NiHfS2 [P6_3mc] / r2SCAN / average volume per atom 16.7 Å3/atom
(POCl3)(Cl2) [P2_1/m] / r2SCAN+D4 / E_f -0.92 eV per atom
Ag8Ge [I4/mmm] / r2SCAN+rVV10 / net spin moment 0.00 μB/atom
KAu4In2 [I4/mcm] / PBE / E_f -0.29 eV per atom